First-principles data

compound, space group, method, calculated GLLB-SC band gap [eV]
LiSc2Ti2N5, P41, GLLB-SC, 1.99